Simulation summary

| compound | case | theory | remark | result |
|---|---|---|---|---|
| tetragonal-phase HfO2 (P42/nmc) with substitutional nitrogen on 3.12% of the anion sublattice and 1.56% of oxygen sites left empty as compensating vacancies | sharing the in-plane lattice of the polar phase's (111) film at 0% biaxial strain, in the orientation where its own energy is lowest, Hf32O61N2 computational cell | r2SCAN+rVV10 | the tetragonal cell is distorted, and is tetragonal only on average | Hf effective coordination number 6.6; average bond length l_av of Hf 2.138 Å; O effective coordination number 3.4; average bond length l_av of O 2.139 Å; N effective coordination number 3.9; average bond length l_av of N 2.144 Å |
| antipolar orthorhombic (Pbca) Hf0.25Zr0.75O2 with uncompensated vacancies on 4.69% of the O sites | stress-free, one quasi-random Zr24Hf8O61 cell | r2SCAN+rVV10 | - | Hf effective coordination number 6.9; average bond length l_av of Hf 2.135 Å; Zr effective coordination number 6.3; average bond length l_av of Zr 2.142 Å; O effective coordination number 3.4; average bond length l_av of O 2.139 Å |
| noncentrosymmetric orthorhombic Pca2₁ polymorph of HfO2 | (011) layer biaxially strained by +1% | r2SCAN+rVV10 | - | Hf effective coordination number 6.7; average bond length l_av of Hf 2.137 Å; O effective coordination number 3.4; average bond length l_av of O 2.136 Å |
| monoclinic Hf0.5Zr0.5O2 (P21/c) | Hf16Zr16O64 SQS supercell, one configuration, matched to the polar phase's (011) plane at -2% biaxial strain, own lowest-energy orientation | r2SCAN+rVV10 | - | Hf effective coordination number 6.5; average bond length l_av of Hf 2.128 Å; Zr effective coordination number 6.5; average bond length l_av of Zr 2.141 Å; O effective coordination number 3.3; average bond length l_av of O 2.137 Å |
| t-phase (P42/nmc) Hf0.5Zr0.5O2 with an uncompensated O-vacancy concentration of 3.12% of O sites | Hf16Zr16O62 SQS supercell, one configuration, matched to the polar phase's (001) plane at 0% biaxial strain, own lowest-energy orientation | r2SCAN+rVV10 | - | Hf effective coordination number 6.3; average bond length l_av of Hf 2.129 Å; Zr effective coordination number 6.2; average bond length l_av of Zr 2.153 Å; O effective coordination number 3.2; average bond length l_av of O 2.140 Å |
| rutile TiO2 with 1 Hf for Ti in 8 formula units | (110) film at -2% biaxial strain, space group C2/m | r2SCAN+rVV10 | not checked against measurements; for one orientation of the dopants | effective coordination number (ECoN) of Hf 6; greatest distance of any Hf atom from its ideal site 0.00 Å; greatest distance of any O atom from its ideal site 0.11 Å |
| Ruddlesden-Popper Ba3Hf2O7 | stress-free, space group I4/mmm | r2SCAN+rVV10 | not checked against measurements | effective coordination number (ECoN) of Hf 6; greatest distance of any Hf atom from its ideal site 0.03 Å; greatest distance of any O atom from its ideal site 0.03 Å |
| N-doped antipolar Pbca HfO2 (3.12% of anion sites) with charge-compensating vacancies on 1.56% of the O sites | Hf32O61N2 cell at its equilibrium lattice parameters | r2SCAN+rVV10 | - | Hf effective coordination number 6.8; average bond length l_av of Hf 2.133 Å; O effective coordination number 3.4; average bond length l_av of O 2.132 Å; N effective coordination number 3.8; average bond length l_av of N 2.115 Å |
| tetragonal (P42/nmc) HfO2 with N on 3.12% of the anion sites and F on 3.12% of the anion sites | Hf32O60N2F2 cell at its equilibrium lattice parameters | r2SCAN+rVV10 | the tetragonal cell is distorted, and is tetragonal only on average | Hf effective coordination number 6.7; average bond length l_av of Hf 2.137 Å; O effective coordination number 3.4; average bond length l_av of O 2.136 Å; N effective coordination number 4.0; average bond length l_av of N 2.129 Å |
| HfO2 in the monoclinic P21/c structure with 3.12% O-site vacancies, uncompensated | sharing the in-plane lattice of the polar phase's (001) film at +2% biaxial strain, in the orientation where its own energy is lowest, Hf32O62 computational cell | r2SCAN+rVV10 | - | Hf effective coordination number 6.5; average bond length l_av of Hf 2.122 Å; O effective coordination number 3.4; average bond length l_av of O 2.124 Å |
| Ruddlesden–Popper (RP) compound Sr3Hf2O7 | (001) film at +2% biaxial strain, space group Cmc21 | r2SCAN+rVV10 | not checked against measurements | effective coordination number (ECoN) of Hf 6; greatest distance of any Hf atom from its ideal site 0.08 Å; greatest distance of any O atom from its ideal site 0.42 Å |
| perovskite CaHfO3 | (001) film at 0% biaxial strain, space group Pnma | r2SCAN+rVV10 | not checked against measurements; functionals give different space groups | effective coordination number (ECoN) of Hf 6; greatest distance of any Hf atom from its ideal site 0.00 Å; greatest distance of any O atom from its ideal site 0.62 Å |
| oxygen-deficient Hf0.75Zr0.25O2 in the antipolar Pbca phase, with 3.12% of oxygen sites empty and no charge compensation | cell and ions relaxed to zero stress, single Hf24Zr8O62 SQS cell | r2SCAN+rVV10 | - | Hf effective coordination number 6.7; average bond length l_av of Hf 2.132 Å; Zr effective coordination number 6.2; average bond length l_av of Zr 2.141 Å; O effective coordination number 3.4; average bond length l_av of O 2.132 Å |
| antipolar orthorhombic (Pbca) Hf0.25Zr0.75O2 with uncompensated vacancies on 6.25% of the O sites | stress-free, one quasi-random Zr24Hf8O60 cell | r2SCAN+rVV10 | - | Hf effective coordination number 6.8; average bond length l_av of Hf 2.134 Å; Zr effective coordination number 6.2; average bond length l_av of Zr 2.140 Å; O effective coordination number 3.4; average bond length l_av of O 2.137 Å |
| perovskite PbHfO3 | stress-free, space group R3c | r2SCAN+rVV10 | not checked against measurements | effective coordination number (ECoN) of Hf 5.9; greatest distance of any Hf atom from its ideal site 0.17 Å; greatest distance of any O atom from its ideal site 0.27 Å |
| t-phase (P42/nmc) Hf0.75Zr0.25O2 with an uncompensated O-vacancy concentration of 4.69% of O sites | cell and ions relaxed to zero stress, single Hf24Zr8O61 SQS cell | r2SCAN+rVV10 | - | Hf effective coordination number 6.5; average bond length l_av of Hf 2.138 Å; Zr effective coordination number 5.9; average bond length l_av of Zr 2.157 Å; O effective coordination number 3.3; average bond length l_av of O 2.142 Å |
| monoclinic (P21/c) Hf0.5Zr0.5O2 with uncompensated vacancies on 1.56% of the O sites | clamped to the polar phase's (001) plane at -2% biaxial strain, in its own lowest orientation, one quasi-random Hf16Zr16O63 cell | r2SCAN+rVV10 | - | Hf effective coordination number 6.7; average bond length l_av of Hf 2.110 Å; Zr effective coordination number 6.4; average bond length l_av of Zr 2.118 Å; O effective coordination number 3.4; average bond length l_av of O 2.114 Å |
| t-phase (P42/nmc) Hf0.75Zr0.25O2 with an uncompensated O-vacancy concentration of 6.25% of O sites | cell and ions relaxed to zero stress, single Hf24Zr8O60 SQS cell | r2SCAN+rVV10 | - | Hf effective coordination number 6.3; average bond length l_av of Hf 2.127 Å; Zr effective coordination number 5.8; average bond length l_av of Zr 2.155 Å; O effective coordination number 3.3; average bond length l_av of O 2.134 Å |
| TiO2:Hf (rutile, 1 Hf_Ti in 8 f.u.) | pseudomorphic (101) layer on RuO2, P-1 symmetry | r2SCAN+rVV10 | not checked against measurements; for one orientation of the dopants | effective coordination number (ECoN) of Hf 6; greatest distance of any Hf atom from its ideal site 0.00 Å; greatest distance of any O atom from its ideal site 0.14 Å |
| polar orthorhombic (Pca21) Hf0.5Zr0.5O2 with uncompensated vacancies on 1.56% of the O sites | stress-free, one quasi-random Hf16Zr16O63 cell | r2SCAN+rVV10 | - | Hf effective coordination number 6.8; average bond length l_av of Hf 2.133 Å; Zr effective coordination number 6.5; average bond length l_av of Zr 2.143 Å; O effective coordination number 3.4; average bond length l_av of O 2.136 Å |
| t-phase (P42/nmc) HfO2 with an uncompensated O-vacancy concentration of 1.56% of O sites | sharing the in-plane lattice of the polar phase's (111) film at 0% biaxial strain, in the orientation where its own energy is lowest, Hf32O63 computational cell | r2SCAN+rVV10 | - | Hf effective coordination number 6.5; average bond length l_av of Hf 2.138 Å; O effective coordination number 3.3; average bond length l_av of O 2.137 Å |
| N-doped antipolar Pbca HfO2 (9.38% of anion sites) with charge-compensating vacancies on 4.69% of the O sites | Hf32O55N6 cell at its equilibrium lattice parameters | r2SCAN+rVV10 | - | Hf effective coordination number 6.6; average bond length l_av of Hf 2.137 Å; O effective coordination number 3.5; average bond length l_av of O 2.133 Å; N effective coordination number 3.8; average bond length l_av of N 2.168 Å |
| perovskite BaTiO3 with 7 Hf for Ti in 8 formula units | one quasi-random cell, stress-free, space group Pm-3m | r2SCAN+rVV10 | not checked against measurements | effective coordination number (ECoN) of Hf 6; greatest distance of any Hf atom from its ideal site 0.00 Å; mean distance between titanium and its coordinating neighbours 2.011 Å; minimum Ti bond distance d_min 2.011 Å; effective coordination number (ECoN) of Ti 6; greatest distance of any Ti atom from its ideal site 0.00 Å |
| monoclinic (P21/c) Hf0.5Zr0.5O2 with uncompensated vacancies on 4.69% of the O sites | stress-free, one quasi-random Hf16Zr16O61 cell | r2SCAN+rVV10 | - | Hf effective coordination number 6.7; average bond length l_av of Hf 2.128 Å; Zr effective coordination number 6.1; average bond length l_av of Zr 2.135 Å; O effective coordination number 3.4; average bond length l_av of O 2.132 Å |